We ran r2SCAN on Sc on Ti's site in Ti2N (P42/mnm) and found that its local magnetic moment on Sc is 0 Bohr magnetons, its relaxation volume is 4.2 Å³ and its shortest scandium-nitrogen distance is 2.13 Å.